Calculated properties

Calculations on Ni impurity at the bcc W Σ7 (321)[-111] symmetric tilt GB (1 solute atom per 0.94 nm²) with PBEsol (remark: the same calculation in r2SCAN missed its lab check) yield an E_seg,min (from a bulk W substitutional site, negative if bound) of -1.36 eV.

With PBEsol, we obtain for Si at the coincidence boundary between W (001) and TiN (001) (areal solute density 1/0.80 nm⁻², commensurate 8:9 surface cells, θ = 45°, ε(TiN) = -0.2%, -0.2%) (remark: not checked against measurements; an idealized interface, with no sites tried inside the TiN) an E_seg,min (from a bulk W substitutional site, negative if bound) of -1.75 eV.